We ran HISS+SOC on a (110)-oriented SnCd2O4 surface (space group C2/m, monoclinic) (slab thickness = 12.5 Å) (remark: doubtful: it includes the strain energy of another functional's geometry) and found that its surface energy per unit area is 0.6 J/m². When a neutral Ba self-interstitial (Ba_i) in Sn4Zn3AgBa2 (space group P-4m2, tetragonal) (supercell size: 30 atoms) is calculated with r2SCAN+SOC, the electronic DOS in a window of about ±0.4 eV centered on the Fermi energy is 0.304 states/eV per atom. We ran DFT-r2SCAN on neutral antisite Sn on the Si sublattice (Sn_Si) (site 7 of 7) in Sn8Si7C (space group P1, triclinic) (supercell size: 32 atoms) and found that its mean radial shift ⟨Δr⟩ of the defect's first neighbours (negative if inward) is 0.166 angstrom and its maximum atomic displacement in the host lattice is 0.198 angstrom. When MoNbGe4 (space group C2/m, monoclinic) is calculated with HSE03, the electronic DOS in a window of about ±0.2 eV centered on the Fermi energy is 0.265 states/eV per atom. When As substituting for P (site 2 of 2) in Y6P3TeSe2 (space group P-1) (1 in 9) is calculated with DFT-r2SCAN, the electronic DOS in a window of about ±0.4 eV centered on the Fermi energy is 0.320 states/eV per atom. When Pt4Rh (space group I4/m, tetragonal) is calculated with DFT (LDA) (remark: doubtful: it includes the strain energy of another functional's geometry), the formation energy is 0.0 eV/atom. We ran DFT-PBEsol on a (001)-oriented B20 CrGe surface (slab thickness = 7.1 Å) (remark: doubtful) and found that its mean NN distance is 2.353 angstrom, its height difference between the highest and lowest nuclei in the film is 5.831 angstrom and its closest atom–atom distance is 2.206 angstrom. We ran DFT-r2SCAN on Cu incorporated on the Ti sublattice (Cu_Ti) (12-fold site) in Ti5Te4 (space group I4/m, tetragonal) (1 out of 15) and found that its electronic DOS in a window of about ±0.4 eV centered on the Fermi energy is 0.788 states/eV per atom. We ran HSEsol on the (010) surface of Sr2Ag2Ge (space group C2/c) (8.9 Å film) (remark: doubtful: it includes the strain energy of another functional's geometry) and found that its surface energy per unit area is 0.7 J/m². We ran PET-OMat-S (machine-learned potential) on Cs2ZnSnTe3Se (space group Cm) and found that its transverse wave speed cT in a polycrystalline solid is 1.183 km s⁻¹ and its θD^el is 115.8 K. When the (11-20) surface of Na2ThP2 (space group P-3m1) (10.9 Å film) is calculated with DFT-r2SCAN, the ionization potential is 3.8 eV. We ran DFT-r2SCAN on neutral C at an interstitial site (C_i) in Al6WNb (space group C2/m, monoclinic) (supercell size: 24 atoms) and found that its maximum atomic displacement in the host lattice is 0.149 angstrom. We ran DFT (LDA) on RuCoNi (space group I4mm) (remark: doubtful: it includes the strain energy of another functional's geometry) and found that its formation energy is 0.2 eV/atom. We ran DFT-r2SCAN on the (110) surface of Cr4Rh4Ni5 (space group I4/m) (6.5 Å film) and found that its E_vac − EF is 4.2 eV. When Ni10ScLa (space group Pmmm, orthorhombic) is calculated with PBEsol+DMFT, the maximum PM-phase persistent d-shell moment is 0.208 Bohr magnetons and the instantaneous d-shell moment (maximum over sites) is 1.033 Bohr magnetons. When Cd incorporated on the Al sublattice (Cd_Al) in Al4CuIrRu2 (space group P4/mmm, tetragonal) (1 out of 16) is calculated with DFT-r2SCAN, the electronic DOS in a window of about ±0.4 eV centered on the Fermi energy is 0.333 states/eV per atom.